Computed values

| compound | symmetry | method | remark | B/G ratio | longitudinal speed of sound [km s⁻¹] | shear wave velocity [km s⁻¹] | Debye sound velocity vD [km s⁻¹] | Debye temperature [K] | minimal lattice thermal conductivity (k_min) [W m⁻¹ K⁻¹] |
|---|---|---|---|---|---|---|---|---|---|
| AgYSrS3 | C2/m | r²SCAN | - | 2.03 | 4.83 | 2.64 | 2.94 | 306 | 0.69 |
| TaCrBa2O6 | Fm-3m | r²SCAN+U | - | 1.54 | 6.50 | 3.84 | 4.25 | 537 | 1.4 |
| VTe2 (vanadium ditelluride) | R3m | r²SCAN+rVV10 | - | 1.84 | 2.96 | 1.66 | 1.85 | 185 | 0.40 |
| ZnLaSbO | R-3m | r²SCAN | - | 3.53 | 3.90 | 1.77 | 1.99 | 212 | 0.53 |
| InPdGd | P-62m | r²SCAN | metallic, and in good metals electrons carry most of the heat | 2.81 | 3.80 | 1.87 | 2.10 | 222 | 0.53 |
| InAuAgCa | F-43m | r²SCAN | metallic, and in good metals electrons carry most of the heat | 3.52 | 3.24 | 1.47 | 1.66 | 178 | 0.45 |
| PtAgRbF6 | P312 | r²SCAN | - | 3.46 | 2.59 | 1.18 | 1.33 | 148 | 0.38 |
| AgFe(SeO4)2 | C2/m | r²SCAN+U | - | 1.86 | 4.14 | 2.32 | 2.58 | 321 | 0.85 |
| InAuZr2 | P4/mmm | r²SCAN | metallic, and in good metals electrons carry most of the heat | 2.57 | 4.23 | 2.14 | 2.40 | 260 | 0.63 |
| OsLiF6 | R-3 | r²SCAN | - | 0.96 | 2.92 | 1.93 | 2.11 | 270 | 0.70 |
| RuY2 | I4/mmm | r²SCAN+rVV10 | metallic, and in good metals electrons carry most of the heat | 2.07 | 4.14 | 2.24 | 2.50 | 255 | 0.56 |
| Mg2Rh3Ga | Cmmm | r²SCAN | metallic, and in good metals electrons carry most of the heat | 1.85 | 5.60 | 3.14 | 3.49 | 429 | 1.1 |
| AgIr4S8 | C2/m | r²SCAN | metallic, and in good metals electrons carry most of the heat | 2.23 | 4.82 | 2.55 | 2.85 | 327 | 0.82 |
| RuCoFeGe | F-43m | r²SCAN | metallic, and in good metals electrons carry most of the heat | 2.74 | 5.90 | 2.92 | 3.28 | 421 | 1.2 |
| WZnSrBaO6 | F-43m | r²SCAN | - | 2.18 | 5.71 | 3.04 | 3.40 | 431 | 1.2 |
| C24H22Br6N4O2Pt | P-1 | r²SCAN+rVV10 | - | 2.62 | 2.97 | 1.50 | 1.68 | 222 | 0.65 |